Calculated properties

Ca3In11 (space group Immm) by r²SCAN => mean Bader basin volume V_Bader of Ca 16.6 Å^3, mean Bader basin volume V_Bader of In 29.9 Å^3
Sc5Co2Ir (space group No. 140) by r²SCAN => mean Bader basin volume V_Bader of Sc 12.3 Å^3, mean Bader basin volume V_Bader of Co 23.3 Å^3, mean Bader basin volume V_Bader of Ir 39.1 Å^3
Hf2AlSn (space group No. 11) by r²SCAN => mean Bader basin volume V_Bader of Hf 17.5 Å^3, mean Bader basin volume V_Bader of Al 18.2 Å^3, mean Bader basin volume V_Bader of Sn 29.5 Å^3
Rb3SrCe2S6 (space group No. 12) by r2SCAN+rVV10 => mean Bader basin volume V_Bader of Rb 28.3 Å^3, mean Bader basin volume V_Bader of Sr 19.0 Å^3, mean Bader basin volume V_Bader of Ce 19.6 Å^3, mean Bader basin volume V_Bader of S 34.8 Å^3
C13H18O2 (space group No. 2) by r2SCAN+rVV10 => mean Bader basin volume V_Bader of C 8.2 Å^3, mean Bader basin volume V_Bader of H 6.6 Å^3, mean Bader basin volume V_Bader of O 15.7 Å^3
Pd8Cu2Se (space group No. 71) by r²SCAN => mean Bader basin volume V_Bader of Pd 15.9 Å^3, mean Bader basin volume V_Bader of Cu 11.5 Å^3, mean Bader basin volume V_Bader of Se 14.6 Å^3
K2PmTbSe4 (space group No. 10) by r2SCAN+rVV10 => mean Bader basin volume V_Bader of K 21.3 Å^3, mean Bader basin volume V_Bader of Pm 19.2 Å^3, mean Bader basin volume V_Bader of Tb 17.2 Å^3, mean Bader basin volume V_Bader of Se 38.9 Å^3
SrSc3(BO3)4 (space group No. 155) by r²SCAN => mean Bader basin volume V_Bader of Sr 16.7 Å^3, mean Bader basin volume V_Bader of Sc 8.4 Å^3, mean Bader basin volume V_Bader of B 1.5 Å^3, mean Bader basin volume V_Bader of O 14.8 Å^3
Ca3SnCl8 (space group No. 166) by r2SCAN+rVV10 => mean Bader basin volume V_Bader of Ca 13.3 Å^3, mean Bader basin volume V_Bader of Sn 22.2 Å^3, mean Bader basin volume V_Bader of Cl 33.3 Å^3
La2YRh4As3 (space group P-4m2) by r²SCAN => mean Bader basin volume V_Bader of La 21.1 Å^3, mean Bader basin volume V_Bader of Y 14.8 Å^3, mean Bader basin volume V_Bader of Rh 20.1 Å^3, mean Bader basin volume V_Bader of As 19.8 Å^3
TlSbBr4 (space group No. 15) by r2SCAN+rVV10 => mean Bader basin volume V_Bader of Tl 31.4 Å^3, mean Bader basin volume V_Bader of Sb 22.3 Å^3, mean Bader basin volume V_Bader of Br 36.2 Å^3
Hf2GaAs3 (space group No. 115) by r²SCAN => mean Bader basin volume V_Bader of Hf 13.7 Å^3, mean Bader basin volume V_Bader of Ga 16.2 Å^3, mean Bader basin volume V_Bader of As 22.4 Å^3